Calculations on P substituting for S in Yb2MnS4 (I41/amd) (1 in 16) with r2SCAN (remark: 4f moments left out) yield a density of states within about 0.4 eV of the Fermi energy of 0.131 states/eV per atom, a spin polarisation near the Fermi level of 95.13 %, a net spin magnetic moment per cell of 19 Bohr magnetons and a max. atomic spin moment ms of 4.353 Bohr magnetons.
With r2SCAN, we obtain for the (100) surface of tetragonal Cu2InAlSe4 (I-42m) (t_film = 5.7 Å) (remark: doubtful: it includes the strain energy of another functional's geometry) a surface energy γ of 0.7 J/m2.
Calculations on a neutral Te-on-Pb antisite in Pb3Mn3P2TeO14 (P321) (46-atom cell, from the pure elements) with vdW-DF2 (remark: not the ground state; doubtful: it includes the strain energy of another functional's geometry) yield a formation energy E_f of 3.1 eV.
Calculations on the (11-20) surface of trigonal RhCoCu2Al6 (P3m1) (t_film = 4.1 Å) with PBEsol yield an electron work function of 4.6 eV.
Calculations on the (110) surface of orthorhombic CaPtAs (Pmc2_1) (t_film = 11.7 Å) with r2SCAN yield an electron affinity (EA) of 3.5 eV.
With TASK, we obtain for a sheet of orthorhombic Ge2SeTe (Pmc2_1) (2-layer) (remark: doubtful: the cells may differ in a second way, such as a distortion that only some of them made, so their differences needn't come from the stated change) an electron affinity (EA) of 3.1 eV.
Calculations on the neutral point defect V_{Zn} in tetragonal WPt6Zn (P4/mmm) (relative to the pure elements, supercell of 32 atoms) with PET-MAD-S 1.6 (machine-learned potential) yield a formation energy E_f of 2.0 eV.
Calculations on Au substituting for Ni (6-fold site) in La2Ni2O5 (C2/c) (1 in 8) with PBEsol (remark: doubtful: the moment doesn't fit the electron count, so bands are partly filled on this k-mesh) yield a density of states within about 0.4 eV of the Fermi energy of 0.256 states/eV per atom, a spin polarisation near the Fermi level of -27.32 %, a net spin magnetic moment per cell of 4.727 Bohr magnetons and a max. atomic spin moment ms of 1.169 Bohr magnetons.
With r2SCAN, we obtain for the point defect Cu_{Pd} (site 4 of 7) in monoclinic Pt5Pd7 (Cm) (substitution level 1/21) a ΔE_sub of -0.3 eV.
Calculations on Al6PAs5 (C2) with HSE06 yield an a of 12.63 angstrom, a b-axis lattice constant of 5.646 angstrom, a c of 7.987 angstrom, a mass density of 3.489 g cm⁻³, a mean NN distance of 2.425 angstrom and a β angle of the conventional unit cell of 108.4 degrees.
Calculations on the point defect Pb_{Sn} in cubic CuSn2 (Fm-3m) (substitution level 1/16) with PBEsol (remark: doubtful) yield a density of states within about 0.4 eV of the Fermi energy of 0.475 states/eV per atom.
With HSE03, we obtain for the (110) surface of tetragonal Mg4Pd5Au (P4/mmm) (t_film = 4.5 Å) (remark: doubtful: it includes the strain energy of another functional's geometry) a surface energy γ of 1.0 J/m2.
With LDA, we obtain for trigonal ZrTaSe2Te2 (P-3m1) an E_form of -0.8 eV atom⁻¹.
Calculations on tetragonal Ba3PbCa4Te8 (I4/mmm) with HSE06 yield a mass density of 5.004 g cm⁻³, a mean NN distance of 3.311 angstrom, an a of 9.456 angstrom, a c of 13.36 angstrom, a Ba–neighbour distance averaged over the 6 closest atoms of 3.370 angstrom and a Pb–neighbour distance averaged over the 6 closest atoms of 3.260 angstrom.
Calculations on the point defect Ta_{Mo} in Cr3Si-type Mo3Sn (substitution level 1/24) with MACE-MPA-0 (machine-learned potential) yield a ΔE_sub of -0.4 eV.
Calculations on EuMgAl3 (F222) with r2SCAN yield a net magnetic moment μ of 1.4 μB/atom.
Calculations on rhombohedral Ga15SeN16 (R3m) with PBEsol yield a max. atomic spin moment ms of 0.332 Bohr magnetons.
With HSE06, we obtain for the (100) surface of V2O3 (C2/m) (5.0 Å film) (remark: doubtful: it includes the strain energy of another functional's geometry) a surface energy γ of 0.9 J/m2.
Calculations on the (11-20) surface of trigonal PdAuNiSn2 (P3m1) (t_film = 6.6 Å) with r2SCAN yield an electron work function of 4.5 eV.
With AM05, we obtain for B substituting for Zn (site 1 of 2) in monoclinic ZnAs2 (1 in 16) a theoretical largest spacing between adjacent energy levels near the Fermi level of 0.280 eV and a theoretical ε(lowest unoccupied) − ε(highest occupied) of 0.000 eV. Experiment gives undoped ZnAs2 (P21/c) a band gap of 0.92 eV.
Calculations on the (101) surface of V3Rh2 (I4/mmm) (8.6 Å film) with WC yield a density of states within about 0.2 eV of the Fermi energy of 1.218 states/eV per atom.
Calculations on the (110) surface of NbP2 (C2/m) (12.0 Å film) with PET-OMAD-S (machine-learned potential) yield a surface energy γ of 1.6 J/m2.
Calculations on the neutral point defect V_{Ge} (site 4 of 14) in rhombohedral SnGe14Si (R3m) (relative to the pure elements, supercell of 48 atoms) with r2SCAN (remark: doubtful: a label or description may not fit the structure that was computed) yield a formation energy E_f of 2.5 eV.
Calculations on the (010) surface of orthorhombic CrPt5 (Cmmm) (t_film = 5.8 Å) with HISS yield an electron work function of 5.6 eV.